Compound, Space group, Functional, Result
Sr4PBiO, I4mm, MACE-MPA-0+D3(BJ) (machine-learned potential), G_H 25.36 GPa; Young's modulus E in the Hill approximation 63.73 GPa; elastic stiffness coefficient c11 78.18 GPa; elastic stiffness coefficient c12 34.39 GPa; elastic stiffness coefficient c13 21.29 GPa; elastic stiffness coefficient c33 82.54 GPa
ordered SnW0.5Mo0.5S4, P3m1, MACE-MPA-0+D3(BJ) (machine-learned potential), G_H 32.11 GPa; Young's modulus E in the Hill approximation 81.12 GPa; elastic stiffness coefficient c11 171.5 GPa; elastic stiffness coefficient c12 57.02 GPa; elastic stiffness coefficient c13 5.44 GPa; elastic stiffness coefficient c33 85.08 GPa
C4H24Cl2N8NiO8Se4, P-1, rVV10, G_H 9.52 GPa; Young's modulus E in the Hill approximation 24.56 GPa; largest atomic spin magnetic moment 1.489 μ_B; Poisson's ratio (Hill) 0.290
TaMo3, Fm-3m, EAM (force field), G_H 108.5 GPa; Young's modulus E in the Hill approximation 285.3 GPa; elastic stiffness coefficient c11 403.6 GPa; elastic stiffness coefficient c12 183.7 GPa; elastic stiffness coefficient c44 107.5 GPa; Poisson's ratio (Hill) 0.315